Simulation summary

Within HSE06, a barium dopant on a gallium site in ordered Ga0.5Al0.5Sb [P-4m2] (ordered phase of the alloy) (remark: this charge state isn't settled) is found to have a nearest-neighbour distance dNN of Ba (neighbour: Sb), charge +1 of 3.16 Å and a Δr(Ba) from the lattice site, q = +1 of 1.22 Å.